[r2SCAN+rVV10] TiWS₅ in Pmn2₁: volume = 18.9 Å³/atom
[DFT-LDA] NaBiNb₂S₄ in R-3m: volume = 18.9 Å³/atom
[r2SCAN+rVV10] BaOsCl₆ in R-3m: volume = 25.2 Å³/atom
[r2SCAN meta-GGA] GdThRu₆B₄ in Pmmm: volume = 13.3 Å³/atom
[r2SCAN meta-GGA] LuYO2Te in P4/nmm: volume = 18.6 Å³/atom
[r2SCAN+rVV10] Rb₄PtZnO₂ in C2/m: volume = 26.2 Å³/atom
[r2SCAN+rVV10] K₂NaAuO₂ in Ibam: volume = 17.8 Å³/atom
[r2SCAN meta-GGA] BaNi₂Ge in Pmmn: volume = 20.5 Å³/atom
[r2SCAN meta-GGA] Al₃Ge₅Si₂As₂ in Pmm2: volume = 22.5 Å³/atom
[r2SCAN+rVV10] Pb₃HfSiS₇ in P-1: volume = 25.9 Å³/atom
[r2SCAN meta-GGA] RbCuPdSe₅ in P2₁/m: volume = 25.9 Å³/atom
[r2SCAN meta-GGA] La₃Pt₂ in R-3: volume = 28.0 Å³/atom